Simulation summary

At the GGA-PBEsol level, the (100) facet of AuAg2Sn [I-4m2, No. 119] (8.6 Å slab) shows a density of states within about 0.2 eV of the Fermi level of 0.370 states/eV per atom.

According to GGA-PBEsol, the (110) surface of Nb5In [P4/mmm] (4.8 Å film) has a density of states within about 0.2 eV of the Fermi level of 1.405 states/eV per atom.

According to HISS, the (110) facet of Sc5Ag4Zn [P4/mmm, No. 123] (4.8 Å slab) has a density of states within about 0.2 eV of the Fermi level of 0.791 states/eV per atom.

At the HISS level, the (110) facet of Sc3Rh2Al [P4/mmm, No. 123] (4.6 Å slab) (remark: doubtful) shows a density of states within about 0.2 eV of the Fermi level of 0.529 states/eV per atom.

At the HSE level, the (100) surface of BaAg2GaSn [P4/nmm] (11.8 Å film) shows a density of states within about 0.2 eV of the Fermi level of 0.458 states/eV per atom.

At the r²SCAN+SOC level, the (10-10) facet of Y3PtPd2Sn3 [P-62m, No. 189] (6.4 Å slab) shows a density of states within about 0.2 eV of the Fermi level of 0.665 states/eV per atom.

According to r²SCAN+rVV10, the (110) facet of Ti2NbIn [Fm-3m, No. 225] (9.2 Å slab) has a density of states within about 0.2 eV of the Fermi level of 1.109 states/eV per atom.

According to r²SCAN, the (10-10) facet of SrLa2 [P-3m1, No. 164] (16.4 Å slab) has a density of states within about 0.2 eV of the Fermi level of 1.442 states/eV per atom.

At the r²SCAN level, the (010) facet of orthorhombic Ti3Sn (15.6 Å slab) shows a density of states within about 0.2 eV of the Fermi level of 1.091 states/eV per atom.

At the r²SCAN+D4+SOC level, the (001) facet of Sb5Se8 [F-43m, No. 216] (5.8 Å slab) shows a density of states within about 0.2 eV of the Fermi level of 0.350 states/eV per atom.

At the GGA-PBEsol level, Ta8Ru [I4/mmm, No. 139] shows a density of states within about 0.2 eV of the Fermi level of 0.993 states/eV per atom.

According to GAM, the (10-10) facet of Sc3CoIn [P63/mmc, No. 194] (17.7 Å slab) has a density of states within about 0.2 eV of the Fermi level of 0.932 states/eV per atom.

At the HSE level, YbHg [Pm-3m, No. 221] (remark: doubtful) shows a density of states within about 0.2 eV of the Fermi level of 0.468 states/eV per atom and a mean Fermi velocity of 8.335 10⁵ m/s.

According to GGA-PBEsol, the (10-10) facet of Mg3La3Au2In [P-62m, No. 189] (13.1 Å slab) has a density of states within about 0.2 eV of the Fermi level of 0.777 states/eV per atom.

At the HSE level, the (100) facet of AuAg5Zn6 [C2/m, No. 12] (13.5 Å slab) shows a density of states within about 0.2 eV of the Fermi level of 0.251 states/eV per atom.

At the r²SCAN level, BaNi2Ge [P63/mmc, No. 194] shows a density of states within about 0.2 eV of the Fermi level of 0.730 states/eV per atom.

According to GGA-PBEsol, the (11-20) surface of ZrTa2SiC4 [P3m1] (5.0 Å film) has a density of states within about 0.2 eV of the Fermi level of 0.222 states/eV per atom.

According to r²SCAN, the (100) facet of V7Pt [I4/mmm, No. 139] (8.4 Å slab) has a density of states within about 0.2 eV of the Fermi level of 1.019 states/eV per atom.

According to GGA-PBEsol, the (10-10) facet of TaWCo4 [P63mc, No. 186] (12.1 Å slab) has a density of states within about 0.2 eV of the Fermi level of 1.412 states/eV per atom.

At the DFT-LDA level, the (110) facet of MgAgSn [F-43m, No. 216] (9.1 Å slab) shows a density of states within about 0.2 eV of the Fermi level of 0.581 states/eV per atom.

According to r²SCAN+SOC, the (101) surface of HfTa5Mo4 [P4/mmm] (12.6 Å film) has a density of states within about 0.2 eV of the Fermi level of 0.929 states/eV per atom.

At the r²SCAN level, the (10-10) surface of ZrAuIn [P-62m] (12.4 Å film) shows a density of states within about 0.2 eV of the Fermi level of 0.727 states/eV per atom.

At the GGA-PBEsol level, the (001) facet of Hf2Ir [I4/mmm, No. 139] (15.6 Å slab) shows a density of states within about 0.2 eV of the Fermi level of 0.815 states/eV per atom.

At the r²SCAN-L level, Zr2Ta2Rh [I4/mmm, No. 139] shows a density of states within about 0.2 eV of the Fermi level of 0.999 states/eV per atom.

At the GGA-PBEsol level, CuTiGe [I4/mmm, No. 139] shows a density of states within about 0.2 eV of the Fermi level of 0.367 states/eV per atom, a shear modulus (Hill average) of 82.20 GPa, a Young's modulus (Hill average) of 208.4 GPa, an elastic constant C11 of 235.3 GPa, an elastic constant C12 of 120.9 GPa and an elastic constant C13 of 86.54 GPa.

According to r²SCAN, the (110) facet of ZrIrCuAl [F-43m, No. 216] (4.4 Å slab) has a density of states within about 0.2 eV of the Fermi level of 1.013 states/eV per atom.

At the r²SCAN level, the (10-10) facet of Sc2Zn3Al [P63/mmc, No. 194] (13.6 Å slab) shows a density of states within about 0.2 eV of the Fermi level of 0.831 states/eV per atom.

According to GGA-PBEsol, Hf4CN3 [P-3m1, No. 164] has a density of states within about 0.2 eV of the Fermi level of 0.242 states/eV per atom.

At the r²SCAN+D3(BJ) level, TaPtSe3Te [Cm, No. 8] shows a density of states within about 0.2 eV of the Fermi level of 0.553 states/eV per atom.

According to GGA-PBEsol, the (101) facet of Ba2Zn [I4/mcm, No. 140] (8.2 Å slab) has a density of states within about 0.2 eV of the Fermi level of 1.470 states/eV per atom.

At the r²SCAN level, the (100) facet of NbW2Mo4 [I4mm, No. 107] (4.7 Å slab) shows a density of states within about 0.2 eV of the Fermi level of 1.284 states/eV per atom.

At the r²SCAN level, B2 TmAu shows a density of states within about 0.2 eV of the Fermi level of 3.940 states/eV per atom, a mean Fermi velocity of 1.132 10⁵ m/s, a spin polarisation near the Fermi level of -86.09 % and a largest spin moment on one atom of 1.499 μB.